Calculated properties

## AsMe3 adsorbed on bare Cu(111), coverage 1.14 per nm², intact
r2SCAN+rVV10 results
net Bader charge on the adsorbate: 0.22 e
work function change on adsorption: -1.34 eV

## SiBr2Cl adsorbed on the Si-terminated (10-11) surface of hexagonal MoSi2
rev-vdW-DF2 results
remark: the surface itself rearranges
net Bader charge on the adsorbate: -0.42 e
work function change on adsorption (one adsorbate per 1.07 nm²): -0.19 eV
highest harmonic wavenumber of the adsorbate: 506 cm-1

## OBO_ads on ruthenium (0001)
rev-vdW-DF2 results
net Bader charge on the adsorbate: -0.65 e
work function change on adsorption (one adsorbate per 1.02 nm²): 0.23 eV
highest harmonic wavenumber of the adsorbate: 1757 cm-1

## MeOH adsorbed on bare hexagonal La2O3(0001), undissociated, 0.83 molecules/nm²
r2SCAN+rVV10 results
remark: at best metastable, as a reacted form is lower in r2SCAN+rVV10
net Bader charge on the adsorbate: -0.04 e
vacuum level shift on adsorption: -0.01 eV

## AlMe2Cl adsorbed on bare CoSi2(111), ending in a Si-Co-Si trilayer, coverage 0.91 per nm², intact
r2SCAN+rVV10 results
remark: at best metastable, as a reacted form is lower in r2SCAN+rVV10
net Bader charge on the adsorbate: -0.01 e
work function change on adsorption: -0.16 eV

## CH2C(CH2)C(CH2)CH2 on the Al-terminated (100) surface of RuAl
rev-vdW-DF2 results
net Bader charge on the adsorbate: -1.98 e
work function change on adsorption (one adsorbate per 1.07 nm²): 0.33 eV
highest harmonic wavenumber of the adsorbate: 3080 cm-1

## O adsorbed on Ge(100)-(2×1):Cl, one Cl per dimer atom, θ = 0.78 nm⁻²
r2SCAN+rVV10 results
remark: a bond of the surface opens
net Bader charge on the adsorbate: -1.24 e
vacuum level shift on adsorption: 0.06 eV
magnitude of the adsorbate's Hirshfeld spin moment: 0.00 μB

## cyclo-CCCH2CHCHCCH2CH adsorption structure on Rh(111)
rev-vdW-DF2 results
net Bader charge on the adsorbate: -0.50 e
work function change on adsorption (one adsorbate per 1.01 nm²): -0.99 eV
highest harmonic wavenumber of the adsorbate: 2999 cm-1